{"compound": "Li2CrO4", "space_group": "R-3", "method": "PBEsol+U", "calculated widest band gap in the vicinity of the Fermi level [eV]": 3.218, "calculated energy gap between occupied and unoccupied states [eV]": 3.218}
{"compound": "MgH6Cu3O6Cl2", "space_group": "P-3m1", "system": "Cl_i^0, supercell of 36 atoms", "method": "DFT-PBEsol", "calculated widest band gap in the vicinity of the Fermi level [eV]": 2.111, "calculated energy gap between occupied and unoccupied states [eV]": 0.000}
{"compound": "InGa3Al3N7", "space_group": "R3m", "system": "neutral Al vacancy (site 1 of 3), 42-atom cell", "method": "DFT-HSE06", "calculated widest band gap in the vicinity of the Fermi level [eV]": 0.528, "calculated energy gap between occupied and unoccupied states [eV]": 0.309, "cell spin magnetic moment [μ_B]": 3, "maximum local spin moment [μ_B]": 0.625}
{"compound": "PtSSe", "system": "As substituting for Se (site 2 of 3) in a sheet, 1 in 9", "method": "DFT-PBEsol", "calculated widest band gap in the vicinity of the Fermi level [eV]": 1.124, "calculated energy gap between occupied and unoccupied states [eV]": 0.000}